| Compound | Symmetry | Case | Method | Remark | Result |
|---|---|---|---|---|---|
| Ag₃AuSeS | I2₁3 | H at an interstitial site | HSE | - | transition level above valence band (+1/0) 1.00 eV; transition level below conduction band (+1/0) 0.00 eV |
| zincblende ZnS | - | migration of the N interstitial, singly positive, unpaired electrons: 2 | HSE | If the spin changes on the way, to 0 unpaired electrons, the barrier in r2SCAN could be as low as 1.32 eV; If the spin changes on the way, to 0 unpaired electrons, the barrier in HSE06 could be as low as 1.35 eV; In r2SCAN, in the smaller cell, this record's own spin lies at only 1.59 eV at the highest saddle of the path with 0 unpaired electrons; this method missed its lab check | migration barrier (in all three dimensions) 1.99 eV |
| ilmenite-type ZnTiO3 | R-3 | F on O's site | r²SCAN with HSE06 band edges | further charges may be stable | emission width at 300 K (hole capture at charge 0) 0.60 eV |
| Cs3Pr2PmS6 | C2/m | Mg on Pr's site | HSE | 4f levels left out | transition level above valence band (+3/+1) 0.69 eV; transition level below conduction band (+3/+1) 2.32 eV; transition level above valence band (+1/-1) 0.99 eV; transition level below conduction band (+1/-1) 2.02 eV |
| MgO | Fm-3m | Mg vacancy | HSE | - | transition level above valence band (+2/-1) 0.52 eV; transition level below conduction band (+2/-1) 6.03 eV; transition level above valence band (-1/-2) 1.09 eV; transition level below conduction band (-1/-2) 5.45 eV |
| Co3InSnS2 | R-3m | S vacancy, in the growth that favours it most | r²SCAN with HSE06 band edges | - | formation energy with Fermi level in mid gap 1.89 eV |
| GeAsSe | Pnna | Cl on Se's site | HSE | - | emission width at 300 K (hole capture at charge 0) 0.43 eV |
| Ge₃O₄ | P4₂/mbc | F incorporated on the O sublattice, on the 8g position, fractional coordinates 0.33, 0.83, 0.25 | HSE | - | transition level above valence band (+1/-1) 2.03 eV; transition level below conduction band (+1/-1) 1.15 eV |